Computed values

* V2CrSi6 (vanadium chromium silicide) [C222]: BEEF-vdW ΔE_f -0.4 eV per atom
* Pb3Sb2O8 [C2/m]: rev-vdW-DF2 ΔE_f -1.3 eV per atom
* HfCoSi [R-3m]: optB86b-vdW (remark: doubtful: it includes the strain energy of another functional's geometry) ΔE_f -0.4 eV per atom
* Zr2RuSi2 [Immm]: RPA@r2SCAN ΔE_f -0.9 eV per atom